Computed values

- Bi2SbAsSe3Te3, two-dimensional crystal: PET-MAD-S 1.6 (machine-learned potential) (remark: doubtful: the cell and its end members may not have kept one structure) mixing energy relative to isostructural Bi2Sb2Se3Te3 and Bi2As2Se3Te3 sheets -0.793 meV per atom